Calculations on Pb substituting for Rh in ScZnRhO4 (Imma) (1 in 4) with TM (remark: doubtful: it includes the strain energy of another functional's geometry) yield a substitutional energy of 0.62 eV.
Calculations on a germanium dopant on a platinum site in Pt₃In₂ (No. 194) (on 1 of 24 sublattice sites) with PBEsol yield a substitutional energy of 1.09 eV.
With PBEsol, we obtain for an arsenic dopant on a sulfur site (site 3 of 3) in TiSn₃S₇Se (No. 160) (on 1 of 14 sublattice sites) a substitutional energy of 1.44 eV.
Calculations on a tin dopant on an indium site in ScZr₉In₂ (No. 123) (on 1 of 4 sublattice sites) with r²SCAN+rVV10 yield a substitutional energy of -0.48 eV.
With PBEsol, we obtain for a platinum dopant on a ruthenium site in Ru₃Rh (No. 194) (on 1 of 18 sublattice sites) a substitutional energy of 0.10 eV.
Calculations on a bismuth dopant on a selenium site (site 2 of 2) in Cu₂Al₂Se₃Te (No. 5) (on 1 of 12 sublattice sites) with PET-OMat-S (machine-learned potential) yield a substitutional energy of 2.32 eV.
Calculations on a carbon dopant on an arsenic site in Al₄N₂PAs (No. 156) (on 1 of 4 sublattice sites) with OFR2 (remark: doubtful: it includes the strain energy of another functional's geometry) yield a substitutional energy of -0.59 eV.
Calculations on a bromine dopant on an iodine site in AlICl₆ (No. 4) (on 1 of 6 sublattice sites) with rVV10 yield a substitutional energy of 1.10 eV.
With r²SCAN+rVV10, we obtain for a chromium dopant on a tungsten site in WTi₂VC₄ (No. 2) (on 1 of 4 sublattice sites) (remark: doubtful: it includes the strain energy of another functional's geometry) a substitutional energy of 0.23 eV.
With rMS-RPBEl, we obtain for Ga substituting for B in Sc2FeIr5B2 (P4/mbm) (1 in 8) (remark: doubtful: it includes the strain energy of another functional's geometry) a substitutional energy of 1.69 eV.
Calculations on a magnesium dopant on a zinc site in HfPd₉Zn₂ (No. 123) (on 1 of 4 sublattice sites) with r²SCAN yield a substitutional energy of -0.55 eV.
Calculations on a silver dopant on a magnesium site in MgZrSb₂ (No. 164) (on 1 of 9 sublattice sites) with PBEsol yield a substitutional energy of 0.90 eV.
Calculations on a bromine dopant on a sulfur site in YPd₃S₄ (No. 223) (on 1 of 16 sublattice sites) with r²SCAN yield a substitutional energy of 0.87 eV.
Calculations on a tellurium dopant on a selenium site (next to 1 Cu and 1 Nb) in KCu₂NbSe₄ (No. 6) (on 1 of 16 sublattice sites) with vdW-DF-cx (remark: doubtful: it includes the strain energy of another functional's geometry) yield a substitutional energy of 0.74 eV.
With PBEsol, we obtain for Al substituting for B in MnB2 (P6/mmm) (1 in 16) a substitutional energy of 3.52 eV.
With r²SCAN+SOC, we obtain for an yttrium dopant on an indium site in B2 PdIn (on 1 of 16 sublattice sites) (remark: doubtful: it includes the strain energy of another functional's geometry) a substitutional energy of -1.10 eV.
With PBEsol, we obtain for an indium dopant on a strontium site in orthorhombic SrCuO₂ (on 1 of 8 sublattice sites) a substitutional energy of 4.01 eV.
With PET-OMat-S (machine-learned potential), we obtain for an indium dopant on a beryllium site in Be₂Zn₂STe₃ (No. 115) (on 1 of 8 sublattice sites) a substitutional energy of 0.88 eV.
With PET-OMAD-S (machine-learned potential), we obtain for an indium dopant on an aluminum site (next to 2 P and 2 Sb) in Ga₄Al₂P₃Sb₃ (No. 8) (on 1 of 6 sublattice sites) a substitutional energy of 0.34 eV.
With LAK, we obtain for a vanadium dopant on an yttrium site (site 1 of 2) in cubic Y₂O₃ (on 1 of 16 sublattice sites) (remark: doubtful: it includes the strain energy of another functional's geometry) a substitutional energy of 3.96 eV.
With revTPSS, we obtain for a platinum dopant on a chromium site in MgCr₂O₄ (No. 141) (on 1 of 8 sublattice sites) (remark: doubtful: it includes the strain energy of another functional's geometry) a substitutional energy of 5.67 eV.
Calculations on a scandium dopant on a zirconium site (13-fold site) in Zr₆RuBi₂ (No. 157) (on 1 of 18 sublattice sites) with r²SCAN yield a substitutional energy of -0.27 eV.
With LDA, we obtain for P substituting for Se (site 7 of 8) in HfZr2TiSe8 (P3m1) (1 in 32) (remark: doubtful: it includes the strain energy of another functional's geometry) a substitutional energy of 1.61 eV.
Calculations on Sb substituting for Sn in Ti5Ga2Sn (Fmmm) (1 in 4) with r²SCAN yield a substitutional energy of -0.70 eV.
With PBEsol, we obtain for Ga substituting for Sc (site 1 of 2) in Y3ScO6 (R-3) (1 in 4) a substitutional energy of 4.24 eV.
With MACE-MPA-0 (machine-learned potential), we obtain for Ni substituting for Ga in rock-salt GaTe (Fm-3m) (1 in 16) a substitutional energy of 0.69 eV.
Calculations on a potassium dopant on a barium site in BaSe₂S (No. 113) (on 1 of 8 sublattice sites) with PET-MAD-S 1.6 (machine-learned potential) yield a substitutional energy of 2.49 eV.
Calculations on a germanium dopant on an antimony site in AuSnSb (No. 216) (on 1 of 8 sublattice sites) with AM05 (remark: doubtful: it includes the strain energy of another functional's geometry) yield a substitutional energy of 0.25 eV.
Calculations on an antimony dopant on a magnesium site in Mg₆TiO₈ (No. 225) (on 1 of 24 sublattice sites) with r²SCAN yield a substitutional energy of 7.96 eV.
Calculations on a selenium dopant on a sulfur site (site 4 of 4) in TaSn₃S₈ (No. 164) (on 1 of 24 sublattice sites) with optB88-vdW (remark: doubtful: it includes the strain energy of another functional's geometry) yield a substitutional energy of 0.38 eV.
With rMS-RPBEl, we obtain for a ruthenium dopant on an iron site in TaVFe₄ (No. 216) (on 1 of 16 sublattice sites) (remark: doubtful: it includes the strain energy of another functional's geometry) a substitutional energy of 0.17 eV.
Calculations on a lithium dopant on a beryllium site in Be₂Hf (No. 191) (on 1 of 24 sublattice sites) with r²SCAN yield a substitutional energy of 1.81 eV.